Computed values

GGA-PBEsol predicts that tetragonal SnRuPb2O6 (space group No. 123) (remark: doubtful: it includes the strain energy of another functional's geometry) has a heat of formation of -1.28 eV/atom. GGA-PBE predicts that BN (space group P-6m2) has a heat of formation of 1.34 eV/atom. As measured, BN (hexagonal (graphite-like), P63/mmc) has a formation enthalpy of -254 kJ/mol. r2SCAN+rVV10 predicts that SnTiSSe3 (space group P3m1) (remark: doubtful: it includes the strain energy of another functional's geometry) has a heat of formation of -0.89 eV/atom. PBE+D3(BJ) gives InAl3O6 (space group R-3) (remark: doubtful: it includes the strain energy of another functional's geometry) a heat of formation of -2.66 eV/atom. GGA-PBEsol gives rhombohedral CdHgSSe (space group R3m) a heat of formation of -0.37 eV/atom. r²SCAN gives tetragonal AuTlSe$_2$ (space group I$\bar{4}$m2) a heat of formation of -0.02 eV/atom. GGA-PBEsol gives HfNb5CN5 (space group P3m1) a heat of formation of -1.26 eV/atom. PET-OMat-S (machine-learned potential) gives trigonal TlGaSSe (space group P3m1) (remark: doubtful: it includes the strain energy of another functional's geometry) a heat of formation of -0.32 eV/atom. PBE+rVV10L predicts that orthorhombic NbAg (space group Cmmm) has a heat of formation of 0.25 eV/atom. GGA-PBEsol gives tetragonal SrAg$_2$As$_2$ (space group P4/nmm) a heat of formation of -0.46 eV/atom. MACE-MPA-0 (machine-learned potential) predicts that hexagonal zirconium mononitride (space group P$\bar{6}$m2) has a heat of formation of -1.37 eV/atom. In experiments on ZrN (Fm-3m), the formation enthalpy is -87 kcal/mol (298 K). r²SCAN gives HfVSi2 (space group Pmmm) a heat of formation of -0.31 eV/atom. PBE+D3 predicts that Cd3P2 (space group Pn-3m) has a heat of formation of 0.18 eV/atom. In experiments on Cd3P2 (P42/nmc), the formation enthalpy is -100.9 kJ/mol (298 K). rev-vdW-DF2 gives trigonal Pb$_2$Si$_4$C$_3$Ge$_3$ (space group P3m1) a heat of formation of 0.52 eV/atom. rSCAN gives hexagonal niobium phosphide (space group P$\bar{6}$m2) a heat of formation of -1.13 eV/atom. GGA-PBE predicts that rhombohedral LiTiC$_2$O$_6$ (space group R32) has a heat of formation of -1.84 eV/atom. GGA-PBEsol predicts that tetragonal Tl$_5$InBi$_6$ (space group I4/mmm) has a heat of formation of 0.04 eV/atom. GGA-PBEsol predicts that rhombohedral PdNiSi$_4$ (space group R$\bar{3}$m) (remark: doubtful: it includes the strain energy of another functional's geometry) has a heat of formation of -0.33 eV/atom. MACE-MPA-0 (machine-learned potential) gives trigonal Sc$_2$AlN$_3$ (space group P$\bar{3}$m1) (P3m1 order with 17% unlike pairs) a heat of formation of -1.66 eV/atom. GGA-PBE gives tetragonal Pt$_5$CdAs (space group P4/mmm) a heat of formation of -0.24 eV/atom. PBE+U gives Li14MnFeO9 (space group P1) a heat of formation of -2.00 eV/atom. MACE-MPA-0 (machine-learned potential) predicts that rhombohedral Sb$_2$Ga$_2$PAs$_3$ (space group R3m) has a heat of formation of -0.08 eV/atom. GGA-PBEsol gives hexagonal ordered Ta$_{0.5}$Nb$_{0.5}$Co$_3$ (space group P$\bar{6}$m2) a heat of formation of -0.25 eV/atom. r2SCAN+rVV10 gives rock-salt hafnium monocarbide a heat of formation of -1.19 eV/atom. When HfC (Fm-3m) is measured, the formation enthalpy is -225.9 kJ/mol (cubic, 298 K).